{"compound": "LiGdUF₈", "space_group": "I4̄", "method": "r2SCAN+U", "electron density of states mass [m_e]": 32, "effective density of conduction states at 300 K [per cm³]": 4.6e+21, "distance to the next conduction band of its spin [eV]": 0.30, "distance to the conduction bottom of the other spin [eV]": 1.08, "hole density of states mass [m_e]": 26, "effective density of valence states at 300 K [per cm³]": 3.4e+21}
{"compound": "FeCo₂", "space_group": "Cmcm", "method": "r²SCAN", "colour CIELAB (L*)": 77, "colour CIELAB (a*)": 1, "colour CIELAB (b*)": -1, "colour CIELAB (C*)": 1}
{"compound": "K₃Y₂HfS₆", "space_group": "C2/m", "method": "r²SCAN", "electrons per atom (filled shells, K 3p)": 6.0, "band centre from the Fermi level (filled shells, K 3p) [eV]": -15.70, "electrons per atom (filled shells, Y 4d)": 1.8, "electrons per atom (filled shells, Hf 5d)": 2.6, "electrons per atom (filled shells, S 3p)": 4.9, "band centre from the Fermi level (filled shells, S 3p) [eV]": -4.47}
{"compound": "Ca₅YPd₆", "space_group": "Cmmm", "method": "r²SCAN", "states at the Fermi level per eV per atom of its element (Ca 3d)": 0.19, "states at the Fermi level per eV per atom of its element (Y 4d)": 0.38, "states at the Fermi level per eV per atom of its element (Pd 4d)": 0.089}
{"compound": "C12H14N6Ni", "space_group": "P-1", "method": "r2SCAN+rVV10 shifted to the HSE06 gap", "onset of direct absorption at 1 per μm [eV]": 4.50, "calculated onset above band gap [eV]": 0.01, "onset of direct absorption at 10 per μm [eV]": 4.67, "direct absorption at 589 nm [per μm]": 0.00, "efficiency of an ideal solar cell 0.5 μm thick by direct absorption [%]": 0.0}
{"compound": "KCdPO₄", "space_group": "Cmcm", "method": "r2SCAN shifted to the HSE06 gap", "refractive index at long wavelengths": 1.69, "electronic permittivity": 2.87, "refractive index at 589 nm": 1.71, "birefringence at long wavelengths": 0.044, "birefringence at 589 nm": 0.047, "Abbe number": 57}
{"compound": "Cs₃RbW₂S₈", "space_group": "P3̄m1", "method": "r2SCAN+rVV10", "mean Bader charge (Cs) [e]": 0.85, "mean Bader charge (Rb) [e]": 0.81, "mean Bader charge (W) [e]": 1.86, "mean Bader charge (S) [e]": -0.89}
{"compound": "TlInNpBr₆", "space_group": "P4₂nm", "method": "r2SCAN+U", "field gradient Vzz (Tl) [×10²¹ V/m²]": -2.37, "field gradient's asymmetry (Tl)": 0.71, "field gradient Vzz (In) [×10²¹ V/m²]": -1.48, "field gradient's asymmetry (In)": 0.85, "quadrupole coupling size (In) [MHz]": 27.6, "highest NQR line (In) [MHz]": 4.31}
{"compound": "Cr₂Rh₉Pt", "space_group": "P1̄", "method": "r²SCAN", "sizes of spin moments (with spin-orbit coupling, Cr) [μB]": 2.68}
{"compound": "Ni₇InAs₂", "space_group": "I4/mmm", "method": "r²SCAN", "reflectance (450 nm) [%]": 47, "reflectance (550 nm) [%]": 59, "reflectance (633 nm) [%]": 62, "reflectance (650 nm) [%]": 63}
{"compound": "HgBeSe₂", "space_group": "Pna2₁", "method": "r²SCAN", "electron density of states mass [m_e]": 0.16, "effective density of conduction states at 300 K [per cm³]": 1.6e+18, "distance to the next conduction band [eV]": 0.50, "hole mass [m_e]": 0.89, "hole density of states mass [m_e]": 1.2, "effective density of valence states at 300 K [per cm³]": 3.2e+19}
{"compound": "Fe8SiO12", "space_group": "P21/m", "method": "HSE06", "calculated least direct gap [eV]": 1.46}
{"compound": "NiFe3Sb2(PO4)6", "space_group": "R3", "method": "r2SCAN+U", "electron mass (in the ab plane) [m_e]": 5.6}
{"compound": "MgSnGeBr₆", "space_group": "P4₂nm", "method": "r2SCAN+rVV10", "field gradient Vzz (Ge) [×10²¹ V/m²]": 1.99, "field gradient's asymmetry (Ge)": 0.89, "quadrupole coupling size (Ge) [MHz]": 9.42, "highest NQR line (Ge) [MHz]": 1.46}
{"compound": "La₂CoAgN", "space_group": "P4/mmm", "method": "r²SCAN", "net magnetic moment [μB/atom]": 0.00}
{"compound": "CaRu₂Ga₂C", "space_group": "P4/mmm", "method": "r²SCAN", "mean Bader basin volume (Ca) [Å³]": 13.3, "mean Bader basin volume (Ru) [Å³]": 17.0, "mean Bader basin volume (Ga) [Å³]": 17.6, "mean Bader basin volume (C) [Å³]": 10.3}
{"compound": "Sc₂Zn₃Sn₃", "space_group": "Pmmm", "method": "HSE06", "calculated band gap [eV]": 0.00}
{"compound": "CoPdCl₄", "space_group": "C2/c", "method": "HSE06", "calculated least direct gap [eV]": 2.83}
{"compound": "HfPdAg", "space_group": "I4mm", "method": "r²SCAN", "mean Bader basin volume (Hf) [Å³]": 13.6, "mean Bader basin volume (Pd) [Å³]": 20.0, "mean Bader basin volume (Ag) [Å³]": 19.1}
{"compound": "iron(III) phosphate (FePO₄)", "space_group": "Pbca", "method": "r2SCAN+U shifted to the HSE06 gap", "refractive index at long wavelengths": 1.63, "electronic permittivity": 2.66, "refractive index at 589 nm": 1.67, "birefringence at long wavelengths": 0.024, "birefringence at 589 nm": 0.029, "Abbe number": 22, "expt.": "FePO4 (phase not stated): refractive index = 1.77 (at 589 nm, greatest principal value)"}
{"compound": "La₂CoIr", "space_group": "Amm2", "method": "r²SCAN", "elastic constant (C44) [GPa]": 25.3, "elastic constant (C55) [GPa]": 25.4, "elastic constant (C66) [GPa]": 18.6}
{"compound": "LiCo₂O₄", "space_group": "P2/m", "method": "r2SCAN+U", "distance to the next valence band of its spin [eV]": 0.30}
{"compound": "Y₆Ga₂Al", "space_group": "Immm", "method": "r²SCAN", "nearest neighbours (Ga–Ga) [Å]": 2.52, "nearest neighbours (Y–Ga) [Å]": 2.87, "nearest neighbours (Y–Al) [Å]": 3.16}
{"compound": "Y₃Ir₃Ga", "space_group": "Cmcm", "method": "r²SCAN", "nearest neighbours (Ir–Ga) [Å]": 2.55, "nearest neighbours (Ir–Ir) [Å]": 2.66, "nearest neighbours (Y–Ir) [Å]": 2.91}